Computed values

formula	system	method	remark	binding energy (positive if bound) relative to a free Se atom (charge +2 before and after) [eV]	binding energy (positive if bound) relative to a free Se atom (Fermi level at the VBM of amorphous InGaZnO4) [eV]	binding energy (positive if bound) relative to a free Se atom (Fermi level at mid-gap of amorphous InGaZnO4) [eV]
near-interfacial V_O defect with one Se atom added, a-SiO2 on a-InGaZnO4, model #2	0.5 Å into the a-InGaZnO4 from interface 1	HSE06	one site in one model; includes a wider rearrangement of the stack; a lower structure may be missing; the defect moves or rebonds away from this site; not checked against measurements	2.05	2.05	2.05